Calculated properties

* hydrogenated amorphous silicon carbonitride (SiCN:H) with 39% H (modelled as Si36N22C28H54), reaction Si-C + HCl → Si-Cl + H-C of one molecule with one Si-C bond, at one 1.89 Å bond picked for a low transition state and for a low product, with the attacked Si bonded to 1 H, 1 N and 2 C, and the leaving C to 1 H and 3 Si at angles of 90°, 110° and 146° to the bond, with the molecule beside it, before it reacts: r2SCAN+rVV10 (remark: the glass is a bond-switching model) q_Bader(attacked Si) 2.83 e, net Bader charge on the departing C -2.11 e, atoms-in-molecules (AIM) net charge of the molecule's chlorine -0.37 e, transferred-H Bader charge 0.32 e
* a-SiC:H with 42 at.% H (modeled as Si40C44H60), reaction Si-C + NH3 → Si-NH2 + H-C of one molecule with one Si-C bond, at one 1.9 Å bond picked as typical, with the attacked Si bonded to 4 C, and the leaving C to 2 H and 2 Si at angles of 106°, 108° and 109° to the bond, with the molecule beside it, before it reacts: r2SCAN+rVV10 (remark: the glass is a bond-switching model) q_Bader(attacked Si) 2.76 e, net Bader charge on the departing C -1.38 e, atoms-in-molecules (AIM) net charge of the molecule's nitrogen -1.19 e, transferred-H Bader charge 0.40 e